TASK predicts that ordered CdS0.25Se0.75 (R3m) (-2% biaxial strain in the (0001) plane) has a theoretical band gap of 1.97 eV.
hybrid DFT (HSE06) gives RuPtCuAl3 (I4/mmm) a theoretical band gap of 0.00 eV.